Simulation summary

MgCdTe2 [R3m], (11-20) surface, 6.9 Å film; LDA (remark: doubtful: it includes the strain energy of another functional's geometry); γ_surf 0.44 J/m^2
In₄AlN₃P₂(112̄0) slab [R3m], 5.5 Å thick film; PBEsol; γ_surf 0.68 J/m^2